Simulation summary

molybdenum disilicide (MoSi$_{2}$), (3 3 $\bar{2}$) surface plane, C11b structure, unreconstructed, vicinal to (110), third lowest-energy edge termination in PBEsol at midway chemical potentials, whose least coordinated atom is Mo with 5 neighbours, with 1 fewer Si atom per period than the crystal and its terraces would have
functional: r²SCAN+rVV10 on rescaled PBEsol geometries
remark: not checked against measurements; run without spin, though a magnetic state lies lower
surface energy σ (chemical potentials midway between the pure elements' limits): 2.9 J m⁻²